First-principles data

gas-phase dissociation GaCl2(NMe2)⁻ → GaCl(NMe2)⁻ + Cl | ωB97M-V//ωB97X-D3(BJ) (remark: not checked against measurements) | dissociation energy at 0 K: 3.14 eV
amorphous InGaZnO4 (cooled at 270 K/ps), O atom (of a hydroxyl; neighbours Zn at 1.97 Å (which has 5 O), In at 2.13 Å (6 O); H at 0.984 Å; 0.98 Å from the defect) at interstitial H (charge +1; as a hydroxyl; nearest metals Zn at 2.3 Å, In at 2.6 Å, Ga at 2.6 Å, Zn at 2.7 Å and In at 3.0 Å) | LAK ΔSCF on r2SCAN geometries (remark: a learned potential made the glass; without the cell's charged background, about 0.2 eV higher per unit of positive charge) | core-level O 1s binding-energy shift (relative to its element's mean in the defect-free film): 0.46 eV
a single N adatom on monolayer MoS2 | r2SCAN+rVV10 (remark: not checked against measurements; one such structure, met by chance) | adsorption energy from the free atom, once it has entered or rearranged the surface: -2.647 eV
α-Al2O3 (R-3c), Na migration by the interstitial mechanism, path: the lowest for long-range travel within one plane, charge +1 | DFT (r2SCAN) (remark: not checked against measurements) | lowest principal value of the saddle's elastic dipole less the ground state's orientation average (positive if it expands the crystal): 2.2 eV | middle principal value of the saddle's elastic dipole less the ground state's orientation average (positive if it expands the crystal): 3.9 eV | highest principal value of the saddle's elastic dipole less the ground state's orientation average (positive if it expands the crystal): 20.3 eV
gas-phase dissociative electron attachment e⁻ + CHF2CF2CH2F → CH2FCF2⁻ (as loosely held pieces) + CHF2, parent molecule: 1,1,2,2,3-pentafluoropropane | PBE0-D3(BJ)//ωB97X-D3(BJ) (remark: not checked against measurements) | thermochemical threshold energy at 0 K: 1.69 eV
gaseous trimethoxy(propyl)silane (Si(nPr)(OMe)3), O atom (bonded to C and Si; one of 3 alike), isolated gas-phase molecule | r2SCAN ΔSCF on r2SCAN+rVV10 geometries | core-level O 1s binding energy (from the vacuum level, calibrated to one measured line): 537.77 eV | core-level O 1s binding-energy shift (relative to O bonded to 2 H in gaseous H2O): -2.13 eV | initial-state part of the O 1s shift (relative to O bonded to 2 H in gaseous H2O): -0.41 eV | final-state (screening) part of the O 1s shift (relative to O bonded to 2 H in gaseous H2O): -1.72 eV
In-substituted wurtzite AlN (25% of all cation sites) with neighboring c-plane cation layers filled one by one, monodomain state, Al36In12N48 cell at its equilibrium lattice parameters | DFT (LDA) (remark: not checked against measurements) | elastic constant C11: 325 GPa | elastic constant C12: 125 GPa | elastic constant C13: 108 GPa | elastic constant C33: 366 GPa | elastic constant C44: 81 GPa
In-substituted AlN in the layered hexagonal phase, kept flat, with In at 16.7% cation-site occupancy, in-plane lattice fixed to that of wurtzite (0001) at +3% biaxial strain, one Al40In8N48 special quasirandom structure | HSE06 on r2SCAN+rVV10 geometries (remark: not checked against measurements) | highest filled level relative to the wurtzite film's (aligned at the anions): 0.89 eV | lowest empty level relative to the wurtzite film's (aligned at the anions): 0.66 eV